Computed values

bare tungsten(110), reaction Hf(OiPr)4 → C12H27HfO4* + H* (by C-H scission; Hf(OiPr)4 = tetraisopropoxohafnium) at a full inhibitor layer of bis(dimethylamino)dimethylsilane (bound by SiMe2(NMe2)2 → SiC4H12N* + C2H6N*; 1.3 per nm²), 1.48 nm² surface unit cell
functional: r²SCAN+rVV10
remark: an unconfirmed saddle; the inhibitors move aside, over an unknown barrier
reacting C-H distance at the transition state: 1.52 Å
reacting H-W distance at the transition state: 2.34 Å
reacting C-W distance at the transition state: 2.44 Å

reaction Ir(acac)(CO)2* + H* → Ir(CO)2* + Hacac* on Ir(211), Hacac: acetylacetone (enol), acac: acetylacetonate
functional: RPBE//rev-vdW-DF2
activation barrier from the separately adsorbed reactants: 1.91 eV

atomic H adsorbed on fluorinated rutile GeO2(110), with 5.6 terminal F and 5.6 bridging F per nm², adsorbate density 0.93 nm^-2
functional: r²SCAN+rVV10
remark: not checked against measurements; a self-trapped state could be lower; the gap nearly closes, so it's sensitive to the cell and method; depends on the slab's thickness
adsorption energy (negative if bound): -1.92 eV
adsorption energy (against half a free H2 molecule): 0.41 eV

amorphous phase of InGaZnO4 (270 K/ps quench), O atom (of those within 4 Å) whose 1s level changes most at interstitial H (charge -1)
functional: LAK ΔSCF on r²SCAN geometries
remark: not checked against measurements; a learned potential made the glass; without the cell's charged background, about 0.2 eV higher per unit of positive charge; some sites aren't minima in HSE06; some sites include a lasting rearrangement of the glass; most sites probably have a lower form
core-level O 1s binding-energy shift (relative to its element's mean in the defect-free film, mean over 32 sites): -0.24 eV
core-level O 1s binding-energy shift (relative to its element's mean in the defect-free film, lowest of 32 sites): -1.22 eV
core-level O 1s binding-energy shift (relative to its element's mean in the defect-free film, highest of 32 sites): 0.45 eV
core-level O 1s binding-energy shift (relative to its element's mean in the defect-free film, mean over the 3 sites where it's bonded to 1 Ga and 3 Zn): 0.09 eV
core-level O 1s binding-energy shift (relative to its element's mean in the defect-free film, mean over the 6 sites where it's bonded to 2 In and 1 Ga): -0.17 eV
core-level O 1s binding-energy shift (relative to its element's mean in the defect-free film, mean over the 3 sites where it's bonded to 1 In and 2 Ga): -0.12 eV

formation of SiH3SiH2SiH2* and HCl* from Si3H8* and Cl* on Si-terminated MoSi2(10-11) (hexagonal phase)
functional: r²SCAN+rVV10//rev-vdW-DF2
remark: the same calculation in rev-vdW-DF2 missed its lab check; a lower path, on which other bonds change too, may exist
activation barrier from the separately adsorbed reactants: 1.81 eV

In-Ga-Zn oxide (amorphous, 1:3:6 metal atomic ratio), H atom (neighbours Ga at 1.70 Å (which has 3 O), Zn at 1.78 Å (3 O); nearest O at 2.63 and 2.76 Å) at an O vacancy holding one H (charge +1; as H on metal; the missing O was bonded to 1 In, 1 Ga and 2 Zn; nearest metals Ga at 1.9 Å, Zn at 2.0 Å, Zn at 2.4 Å, In at 2.8 Å and Zn at 3.6 Å)
functional: LAK on r²SCAN geometries
remark: such values missed their lab check, which had only other elements; a learned potential made the glass
quadrupole coupling C_Q of ²H: 0.051 MHz
field-gradient asymmetry η: 0.57

tetragonal BTO in P4mm, Zn incorporated on the Ba sublattice (Zn(Ba))
functional: DD-RSH-CAM
remark: the perfect host is probably unstable at 0 K
distance from the Zn atom to its nearest neighbour, O (charge +4): 1.96 Å
displacement of the Zn atom from the lattice site (charge +4): 0.96 Å
distance from the Zn atom to its nearest neighbour, O (charge +3): 2.01 Å
displacement of the Zn atom from the lattice site (charge +3): 1.11 Å
distance from the Zn atom to its nearest neighbour, O (charge 0): 2.02 Å
displacement of the Zn atom from the lattice site (charge 0): 1.18 Å

reaction Co(CO)* → Co* + CO* on Co/Si-terminated CoSi(100) precovered with 9.4 SiCl per nm², 1.17 nm² surface supercell
functional: optB88-vdW//rev-vdW-DF2
remark: the same calculation in rev-vdW-DF2 missed its lab check on clean surfaces' barriers; the layer rearranges into a higher form than its reference, and a lower one may exist; the barrier may be too high, as the path starts above the reactants' lowest state
activation barrier from the adsorbed reactant: 1.61 eV
reverse activation barrier from the separately adsorbed products: 1.27 eV

Al2O3 in R-3c, corundum-type structure, in biaxial tension in (11-20), equal strains in the plane, free along its normal
functional: r²SCAN
remark: not checked against measurements; in r2SCAN an instability sets in before the peak
ideal biaxial strength (first peak of the true stress): 33.7 GPa
engineering biaxial strain at the peak stress: 12 %
ratio of the ideal strength to the biaxial modulus: 0.061

isolated neutral Ga–Re diatomic system, collision: head-on, energy: CM frame, electronic state: lowest found
functional: scalar-relativistic r²SCAN
remark: not checked against measurements
distance of closest approach (at 300 eV): 0.883 Å
distance of closest approach (at 1000 eV): 0.661 Å
distance of closest approach (at 3000 eV): 0.4872 Å

oxygen at the Σ7 (21-30)[0001] symmetric tilt grain boundary in hcp ruthenium, areal solute density 1/0.61 nm⁻²
functional: RPBE
remark: only its sign in r2SCAN was checked against measurements; the host has moments that may be an artifact
Rice-Wang change in the work of separation per solute atom (negative if embrittling) (solute left where the cleavage finds it): -2.22 eV

Sr3Tl5 in Cmcm, r2SCAN structure, axes b < a < c
functional: LAK
mean Fermi velocity: 4.71 ×10⁵ m/s

Zn-precovered Mo(110) (14.3 Zn per nm²) with adsorbed MoCl5, 1.12 nm² surface supercell
functional: optB88-vdW//rev-vdW-DF2
remark: the same calculation in rev-vdW-DF2 missed its lab check on clean surfaces; an adsorbed state may be short-lived; it may split as it lands
change in adsorption energy from the clean surface (positive if weaker): 3.30 eV

RuAl in Pm-3m, V on Al's site at the top of the slip by [001] on (110)
functional: r²SCAN
remark: this method probably overstates the magnetism
Bader charge of V (on the site nearest the fault plane): 1.11 e
distance from V to its nearest atom (on the site nearest the fault plane): 2.382 Å
Bader charge of V (far from the fault): 1.23 e
distance from V to its nearest atom (far from the fault): 2.561 Å

hydroxylated α-cristobalite SiO2(101) (4.9 single silanols/nm²), MoCl5 adsorbed, 1.63 nm² surface unit cell, gas-phase pressure of 10 Pa
functional: transition-state theory on HSE06-D3(BJ)//r²SCAN+rVV10
remark: not checked against measurements; includes a surface proton's move
log10 of the equilibrium fractional coverage by the intact molecule, ignoring reactions (250 °C): -3.6

hexagonal Co6LiGe6 in P6/mmm, cell and coordinates from the r²SCAN meta-GGA
functional: LAK
ballistic conductance per area (across the (0001) plane): 0.836 ×10¹⁵ S/m²
ballistic conductance per area (across the (10-10) plane): 0.225 ×10¹⁵ S/m²
ballistic conductance per area (across the (11-20) plane): 0.227 ×10¹⁵ S/m²
ballistic conductance per area (across the (10-11) plane): 0.474 ×10¹⁵ S/m²

reaction of [Sn(H2O)5]²⁺ with C2H3N3 in water to give [Sn(C2H3N3)(H2O)3]²⁺ and 2 H2O, ligand, in any protonation state: 1,2,4-triazole
functional: r²SCAN-D4/SMD//B3LYP-D4 with 12 explicit outer waters
remark: the same calculation in ωB97M-V/SMD missed its lab check; the method's mean absolute error on like measurements is 1.9 log units
log10 of the binding constant at 25 °C: -0.1

hexagonal palladium silicide in P-62m, random vacancies on the Pd sublattice, c = 5.8/100 per lattice site, or 9% relative to Pd sites only
functional: GGA-PBEsol
remark: a cell changed shape, which a film might not allow
shortest distance from Si to the nearest Si: 2.86 Å
shortest distance from Si to the nearest Pd: 2.32 Å
shortest distance from Pd to the nearest Pd: 2.72 Å

hydroxyl-covered monoclinic HfO2(-111) with OH densities of 2.3 nm⁻² (terminal) and 2.3 nm⁻² (bridging), C atom (bonded to 3 H and N; one of 6 alike) of intact adsorbed SiH(NMe2)3, 0.76 nm⁻² coverage
functional: r²SCAN on r²SCAN+rVV10 geometries
Bader charge of C (ground state): 0.27 e
Bader charge of C (with the core hole, counting its charge): -0.82 e
adsorbate's gain of Bader electrons with the core hole (which overstates the charge transfer): 0.12
range of the initial-state C 1s shifts over the like atoms (highest less lowest): 0.34 eV

reaction H2O* + O* → 2 OH* on Mo/N-terminated β-Mo2N(001)
functional: r²SCAN+rVV10//rev-vdW-DF2
remark: not checked against measurements
reaction energy (each species adsorbed separately): -0.37 eV

Co(CO)3(NO) adsorbed on Si-terminated CoSi2(111)
functional: RPBE//rev-vdW-DF2
remark: the same calculation in rev-vdW-DF2 missed its lab check
adsorption energy (negative if bound): 0.21 eV
formation energy (against Co(s), CH4(g), H2O(g), NH3(g) and H2(g)): 8.94 eV

reaction NiCp(NO)* + H* → Ni(NO)* + CpH* on Ni/Si-terminated NiSi(111)
functional: r²SCAN+rVV10//rev-vdW-DF2
remark: this method puts whole depositions too far uphill
reaction energy (each species adsorbed separately): -0.07 eV

isolated neutral Zr–Bi diatomic system, spin treatment: unrestricted, state: lowest found
functional: scalar-relativistic CCSD(T)
remark: less sure, as one determinant describes the pair poorly; unlike r2SCAN's
net number of unpaired spins (1.8 Å apart): 1

gaseous CH2FI, name: fluoroiodomethane
functional: CCSD(T)//ωB97X-D3(BJ)
vertical ionization energy: 9.81 eV
adiabatic ionization energy: 9.70 eV